Computed values

r²SCAN+rVV10 run on bare A face of GaAs(111) reconstructed with 2×2 periodicity, neutral Bi atom on As's site, 1.66 nm² cell (remark: this method missed its lab check) finished: E_seg (layer 6 → layer 2, fourfold site), negative if favorable = -0.37 eV, segregation energy from layer 6 to a threefold site in layer 2, negative if favored = -0.67 eV, layer-6-to-layer-4 segregation energy, negative values favour segregation = -0.10 eV
r2SCAN meta-GGA run on amorphous In-Zn oxide (In:Zn = 1:2), O atom (of a hydroxyl; neighbours Zn at 2.05 Å (which has 5 O), In at 2.17 Å (6 O), Zn at 2.38 Å (5 O); H at 0.966 Å; 0.97 Å from the defect) at interstitial H (charge -1; as a hydroxyl; nearest metals Zn at 2.5 Å, In at 2.8 Å, Zn at 2.9 Å, Zn at 3.1 Å and In at 3.1 Å) (remark: such values missed their lab check; a learned potential made the glass; it may ionize in a larger cell; metals trap two of the electrons, and in HSE06 such forms are almost never as stable as charge +1) finished: C_Q(¹⁷O) = -7.20 MHz, quadrupolar asymmetry = 0.22
HSE06 ΔSCF run on amorphous Al2O3 on amorphous InGaZnO4, Zn atom (bonded to 4 O at 1.96 to 2.07 Å; 2.4 Å from the defect's centre; 6.9 Å into the amorphous InGaZnO4 from the interface) at an O vacancy with added F (charge +1; 6.0 Å into the amorphous InGaZnO4 from the interface) in a stack (remark: atoms' shifts narrowly missed their lab check; one small model of the interface; includes a wider rearrangement of the stack) finished: Zn 2p BE shift (reference: mean peak position inside the amorphous InGaZnO4, defect absent) = -0.20 eV
DD-PBE0 on HSE06 geometries run on hexagonal La2O3 (space group P-3m1), Ge on La's site next to N on O's site, charge +1, spin 1/2, on the O site with 4 La at a mean 2.39 Å, about C1 symmetry, nucleus: La with 6 O at 2.35 to 2.75 Å and 1 N at 2.61 Å, 2.61 Å from the atom with the most spin (remark: this charge is never the stable one; the isotropic part lacks core polarization) finished: ¹³⁹La isotropic hyperfine coupling constant = 2.25 MHz, anisotropic HF constant b of ¹³⁹La (defined by A∥ = a + 2b) = 7.66 MHz
PBE0-D3(BJ) on r²SCAN+rVV10 geometries run on amorphous WO3, reaction W-O + HCl → W-Cl + H-O of one molecule with one W-O bond, at one 1.69 Å bond picked as typical, with the attacked W bonded to 5 O, and the leaving O to 1 W (remark: a learned potential made the glass; its cells are open ones, with large voids; the attacked bond doesn't fully break) finished: computed E_LUMO − E_HOMO at Γ for the TS cell = 3.94 eV, computed product-state energy gap of the cell at the Gamma point = 3.95 eV
HSE06 (relaxed in HSE06) + transition-state theory with r²SCAN prefactors run on interstitial H in amorphous In-Ga-Zn oxide (In:Ga:Zn = 1:3:2), 168-atom sample no. 3 (remark: a learned potential made the glass; the activation energy is too high, to judge by measurements) finished: log10 D (cm²/s) at 100 °C, EF at the CBM, with trapping in charge state -1 = -23.2
HSE06 hybrid DFT run on carbon on the oxygen site near the interface of a-Al2O3 on a-In3GaZn2O8, 2.3 Å into the amorphous In3GaZn2O8 from interface 1 (remark: one site in one model; shallow levels aren't counted; includes a wider rearrangement of the stack) finished: stable charge state q for any EF in the a-In3GaZn2O8 gap = 6 e
r²SCAN+rVV10 run on hydrogenated amorphous silicon carbide (SiC:H) with 42% H (modelled as Si40C44H60), reaction Si-H + H2S → Si-SH + H2 of one molecule with one Si-H bond, at one 1.48 Å bond picked as typical, with the attacked Si bonded to 1 H, 1 C and 2 Si, and the leaving H to 1 Si (remark: this method missed its lab check on reaction energies; the glass is a bond-switching model) finished: E(reacted glass) + E(gas-phase by-product) − E(pristine glass) − E(gas-phase reactant) = 0.36 eV
HSE06 on r²SCAN geometries run on amorphous In-Ga-Zn oxide (In:Ga:Zn = 5:1:6), Zn atom (bonded to 4 O at 1.93 to 1.99 Å), defect-free, quenched sample 7 (remark: such values missed their lab check; a learned potential made the glass) finished: ⁶⁷Zn NMR quadrupolar coupling parameter C_Q = -20.6 MHz
ωB97M-V//ωB97X-D3(BJ) run on ligand exchange Rh(hfac)(CO)2 + AlH(CH3)2 → RhH(CO)2 + Al(hfac)(CH3)2 in the gas phase, hfac: hexafluoroacetylacetonate (remark: not checked against measurements) finished: enthalpy of reaction at 298 K = -91.7 kJ/mol, free enthalpy of reaction ΔrG at 100 °C and 1 bar = -96.8 kJ/mol, free enthalpy of reaction ΔrG at 200 °C and 1 bar = -98.6 kJ/mol, free enthalpy of reaction ΔrG at 300 °C and 1 bar = -100.5 kJ/mol, free enthalpy of reaction ΔrG at 400 °C and 1 bar = -102.5 kJ/mol
r2SCAN meta-GGA run on θ-Al2O3 (space group C2/m, #12), Ru in an interstitial position, in the lowest form on its migration path (remark: not checked against measurements) finished: relaxation volume at charge +1, Fermi level at the top of the valence band = 15.1 Å³, V_rel (q = +1, EF = CBM) = 22.3 Å³
LAK on r²SCAN geometries run on Ga-Zn-O in the amorphous phase (Ga:Zn at. ratio 1:5), O atom (neighbours Ga at 1.80 Å (which has 4 O), Ga at 1.83 Å (4 O), Zn at 2.14 Å (3 O); 3.13 Å from the defect) at interstitial H (charge -1; as H on metal; nearest metals Zn at 1.6 Å, Zn at 1.8 Å, Zn at 3.1 Å, Zn at 3.2 Å and Ga at 3.3 Å) (remark: such values missed their lab check; a learned potential made the glass; usually not the lowest form at this charge) finished: C_Q(¹⁷O) = -4.33 MHz, quadrupolar asymmetry = 0.72
r²SCAN+rVV10 run on 0.25 ML O(hcp)/Ru(0001)-(2×2), surface Ru atom (bonded to 9 Ru, and to F of the adsorbate; 1.2 Å below the adsorbate-free surface's top heavy atom) beside intact adsorbed CH3F, coverage 0.99 per nm² finished: shortest Ru–Ru bond = 2.57 angstrom, largest bond length d(Ru–Ru) = 2.71 angstrom, Ru–F bond length to the adsorbate = 2.33 angstrom
HSE06 (partly with r²SCAN force constants) + T-matrix and Boltzmann transport run on GaN, Re on the Ga site, charge +2, 2 unpaired electrons, no free-carrier scattering, 1e20 defects/cm³, averaged over directions (remark: the same calculation in r2SCAN missed its lab check on dopants that give free carriers; leaves out scattering by the defect's spin or reorientation; from a small supercell, whose images affect the defect strongly) finished: κL (300 K, defect mass perturbation only) = 115 W/m-K
RPBE ΔSCF on r²SCAN+rVV10 geometries run on bare Al(111), C atom (bonded to H and 2 O, and to Al of the surface) of intact adsorbed HCOOH, coverage 0.91 per nm² (remark: its lab check passed, but had no case like this) finished: C 1s binding energy (referenced to the Fermi level, calibrated to one measured line) = 286.36 eV
HSE06 on r²SCAN+rVV10 geometries run on antipolar orthorhombic (Pbca) ZrO2 with Al on 6.25% of the cation sites and W on 3.12% of the cation sites, stress-free, one quasi-random Zr29Al2WO64 cell (remark: not checked against measurements) finished: ΔE relative to the polar Pca2_1 phase = 19.5 meV per formula unit
LAK on r²SCAN geometries run on Ga-Zn-O in the amorphous phase (Ga:Zn at. ratio 5:1), Ga atom (neighbours O at 1.83, 1.84, 1.85 and 1.88 Å; nearest metal Ga at 2.96 Å; 2.44 Å from the defect) at interstitial H (charge +1; as a hydroxyl; nearest metals Ga at 2.4 Å, Ga at 2.4 Å, Ga at 2.8 Å, Zn at 2.9 Å and Ga at 3.0 Å) (remark: such values missed their lab check; a learned potential made the glass) finished: ⁷¹Ga quadrupolar coupling constant C_Q = -15.3 MHz, quadrupolar asymmetry = 0.64
PBE0-D3(BJ)/SMD//B3LYP-D4 with no outer waters and a literature proton hydration energy run on aqueous-phase conversion of [Sr(C6H5O2)(H2O)7]⁺ to [Sr(C6H4O2)(H2O)6] with release of H2O and H⁺, ligand, in any protonation state: catecholate (remark: the same calculation in ωB97M-V/SMD missed its lab check; the method's mean absolute error on like measurements is 4.1 log units) finished: acid dissociation constant (pKa) at 25 °C = 12.0
r2SCAN meta-GGA run on In-Ga-O in the amorphous phase (In:Ga at. ratio 1:1), O atom (bonded to 3 Ga; 2.95 Å from the defect) at interstitial H (charge -1; as a hydroxyl; nearest metals In at 2.4 Å, Ga at 2.6 Å, In at 2.8 Å, Ga at 3.1 Å and Ga at 3.3 Å) (remark: not checked against measurements; a learned potential made the glass; metals trap two of the electrons, and in HSE06 such forms are almost never as stable as charge +1; without the cell's charged background, about 0.2 eV higher per unit of positive charge; with the core hole its sign may differ) finished: initial-state ΔBE(O 1s) vs. the O mean in the defect-free film = -0.36 eV, initial-state O 1s core-level binding energy shift relative to the same atom in the defect-free structure = -0.18 eV
r²SCAN+rVV10 run on polar orthorhombic (Pca21) ZrO2 with La on 6.25% of the cation sites and compensating vacancies on 1.56% of the O sites, (001) film at +1% biaxial strain, one quasi-random Zr30La2O63 cell, uniform polarization reversal with the polar and spacer layers swapping roles finished: mean anion travel with respect to the cation sublattice = 0.422 angstrom, mean effective charge of an anion over its switching displacement = -1.93 e
DD-RSH-CAM run on rhombohedral Bi2Se3 (space group R-3m), interstitial Si finished: closest silicon–selenium distance, charge state +4 = 2.26 angstrom, closest silicon–selenium distance, charge state +2 = 2.31 angstrom
HSE06 hybrid DFT run on V_O–NH complex near the HfO2/Si(001) interface, 0.3 Å into the amorphous HfO2 from interface 1, the upper (001) face of Si against HfO2 (remark: one site in one model; a lower structure may be missing; the passivant doesn't stay bonded at the defect; includes a wider rearrangement of the stack; its depth differs with its charge; not checked against measurements) finished: NH binding energy (positive = bound) vs. the free radical, charge state +2 before and after = 8.09 eV
TASK run on interstitial H near the interface of pseudomorphic Ge on Si(001), 5.8 Å into the Ge from interface 1, bonded to 2 Ge at charge +1, bonded to 1 Ge at charge -1 (remark: one site in one model; shallow levels aren't counted) finished: stable charge state throughout the Ge band gap = -1 e
HSE06 hybrid DFT run on Pt on Si's site with added H near the interface of Si4O5N2 on Si(001), 3.4 Å into the Si from interface 1 (remark: one site in one model; not checked against measurements) finished: passivation energy relative to H2 molecules (negative if exothermic) with the Fermi level at Si midgap = -0.01 eV
r²SCAN+rVV10 run on β-Si3N4(0001) with 6.0 NH2/nm² and 6.0 NH/nm², gain peak (mostly the bend of NH bonded to two Si) in the infrared difference spectrum (after less before, reacting groups only, field normal to the surface, 20 cm-1 line width) of the step N-H* + Si(nPr)(OMe)3 → N-Si(nPr)(OMe)2* + MeOH, 1.5 nm² cell (remark: such values missed their lab check in r2SCAN+rVV10; the product may have lower forms) finished: harmonic normal-mode frequency = 1231 cm-1
r2SCAN meta-GGA run on interstitial H in amorphous In-Hf-Zn oxide (In:Hf:Zn = 3:1:2), charge -1, as a hydroxyl whose O is bonded to In at 2.14 Å, In at 2.31 Å, In at 2.46 Å, with the next O 1.96 Å from H (remark: a learned potential made the glass; this method's wavenumbers just missed their lab check) finished: harmonic O–H stretch wavenumber = 3286 cm-1, O–H bond distance = 0.989 angstrom, H Bader charge = 0.61 e
rev-vdW-DF2 run on the reaction Al(C2H5)3* → Al(C2H5)2* + C2H5* on Al/Co-terminated CoAl(110) precovered with 2.2 CH2CHCH2 per nm², 0.91 nm² cell (remark: this method missed its lab check on clean surfaces' barriers; no saddle, as the path falls straight to the products) finished: Ea,app along the proposed path (gas-phase reactant as reference) = -0.99 eV
DFT (PBEsol) run on Ir(111), with a quarter layer of O in fcc hollows (2×2), band of the scissor of CH2 bonded to two C (the higher in wavenumber of 2 such; one mode per cell) at the reacting site after the step Ru(EtCp)2 → C14H17Ru* + H* (Ru(EtCp)2 dissociates at a C-H bond of an ethyl's CH3), 1.0 nm² cell (remark: not checked against measurements; the product may have lower forms) finished: IR intensity per cell with the field normal to the surface = 0.3 km/mol
r2SCAN meta-GGA run on In-Ga-O in the amorphous phase (In:Ga at. ratio 3:1), O atom (bonded to 1 In and 2 Ga at 1.84 to 2.12 Å), defect-free, quenched sample 5 (remark: such values missed their lab check; a learned potential made the glass) finished: C_Q(¹⁷O) = 5.39 MHz, quadrupolar asymmetry = 0.52
DFT (PBEsol) run on α-cristobalite SiO2(101) surface with 4.9 single silanol groups per nm², band of the antisymmetric Hf-Cl stretch of Cl bonded to Hf (one mode per cell) at the reacting site before the step O-HfCl3* + tBuOH → O-HfCl2(OtBu)* + HCl (earlier: HfCl4 binds at O-H and loses Cl as HCl), 1.6 nm² cell (remark: not checked against measurements; less sure, as it couples to atoms that were held; rough, from few k-points) finished: absolute IR intensity A per cell (E ∥ surface, both directions summed) = 140 km/mol
rev-vdW-DF2 run on CHOH* → CH* + OH* on the Mo/Si-terminated tetragonal MoSi2(110) surface finished: TS C···O distance (bond cleavage) = 1.74 angstrom, magnitude of the imaginary frequency at the transition state in the rigid-slab approximation = 382 cm-1, total net Bader charge of the adsorbed species in the TS geometry = -1.52 e, ZPE correction to Ea,fwd = -0.05 eV
r2SCAN meta-GGA run on Ga-Zn-O in the amorphous phase (Ga:Zn at. ratio 1:2), Ga atom (with a share of the trapped electrons; neighbours O at 1.87, 1.91 and 1.93 Å; nearest metal Zn at 2.51 Å; 1.66 Å from the defect) at an O vacancy (charge 0; the missing O was bonded to 1 Ga and 3 Zn; nearest metals Zn at 1.4 Å, Ga at 1.7 Å, Zn at 1.9 Å, Zn at 2.4 Å and Zn at 3.4 Å) (remark: not checked against measurements; a learned potential made the glass; with the core hole its sign may differ) finished: initial-state ΔBE(Ga 1s) vs. the Ga mean in the defect-free film = 0.06 eV, initial-state Ga 1s core-level binding energy shift relative to the same atom in the defect-free structure = 0.11 eV